First-principles data

DFT-PBE gives orthorhombic BaTiO3 (remark: doubtful: it includes the strain energy of another functional's geometry) a relative energy E_rel (reference: P4mm structure) of -1.51 meV per atom.